Q: What does PBEsol on r²SCAN+rVV10 geometries give for a short-circuited TiN(111)/HfO₂(001)/TiN(111) capacitor with a polar Pca2_1 film and Ti-terminated electrodes (8 cation planes thick, rock-salt TiN strained to fit the film, abrupt single-domain model, polarization counted from cubic fluorite, polarized from bottom to top, with one O moved from the film's outermost layer into the electrode at the bottom interface, one per 79 Å², neutral cell) (remark: the same calculation in r2SCAN+rVV10 missed its lab check; an electrode reconstructed; the defect may be spread over several sites; includes a slide or shear of the stack)?
A: The energy to move that O into the electrode is 0.63 eV.

Task: estimate the PBEsol with a finer k-mesh on r²SCAN+rVV10 geometries result for a short-circuited RhAl(110)/HfO₂(001)/RhAl(110) capacitor with a ferroelectric Pca2_1 film (8 cation planes thick, CsCl-type RhAl strained to fit the film, abrupt single-domain model, polarization counted from cubic fluorite, polarized from bottom to top, with one O moved from the film's outermost layer into the electrode at the top interface, one per 79 Å², neutral cell) (remark: the same calculation in r2SCAN+rVV10 missed its lab check; an electrode reconstructed).
Answer: energy to move that O into the electrode 2.82 eV

Task: estimate the r²SCAN+rVV10 result for the Cr/o-Hf₀.₅Zr₀.₅O₂/Cr stack in short circuit ((001)-oriented Pca2_1 film, (110)-oriented metal) (8 cation planes thick, ordered alloy, bcc Cr strained to fit the film, abrupt single-domain model, polarization counted from cubic fluorite, polarized from bottom to top, with one O moved from the film's outermost layer into the electrode at the bottom interface, one per 79 Å², neutral cell) (remark: this method missed its lab check; the electrode is strained by up to 5.4%).
Answer: energy to move that O into the electrode 3.04 eV

Q: What does PBEsol on r²SCAN+rVV10 geometries give for a short-circuited RuAl(110)/ZrO₂(001)/RuAl(110) capacitor with a ferroelectric Pca2_1 film (8 cation planes thick, CsCl-type RuAl strained to fit the film, abrupt single-domain model, polarization counted from cubic fluorite, polarized from bottom to top, with one O moved from the film's outermost layer into the electrode at the top interface, one per 80 Å², neutral cell) (remark: the same calculation in r2SCAN+rVV10 missed its lab check; includes a change in the film far from the defect; includes a slide or shear of the stack)?
A: The energy to move that O into the electrode is 1.88 eV.

Q: What does spin-polarized r²SCAN+rVV10 on geometries relaxed without spin give for a Pca2_1 ZrO₂(001) ferroelectric capacitor with Co-terminated CoSi₂(001) electrodes under short-circuit boundary conditions (8 cation planes thick, fluorite-type CoSi2 strained to fit the film, abrupt single-domain model, polarization counted from cubic fluorite, polarized from bottom to top, with one O moved from the film's outermost layer into the electrode at the bottom interface, one per 53 Å², neutral cell) (remark: the same calculation in r2SCAN+rVV10 missed its lab check)?
A: The energy to move that O into the electrode is 2.55 eV.

Task: estimate the RPBE on r²SCAN+rVV10 geometries result for a short-circuited ZrB₂(0001)/Hf₀.₅Zr₀.₅O₂(001)/ZrB₂(0001) capacitor with a polar Pca2_1 film and Zr-terminated electrodes (8 cation planes thick, ordered alloy, AlB2-type ZrB2 strained to fit the film, abrupt single-domain model, polarization counted from cubic fluorite, polarized from bottom to top, with one O moved from the film's outermost layer into the electrode at the top interface, one per 79 Å², neutral cell) (remark: the same calculation in r2SCAN+rVV10 missed its lab check; the moved atom left the layer that it was put in; the film became distorted at an interface).
Answer: energy to move that O into the electrode 0.11 eV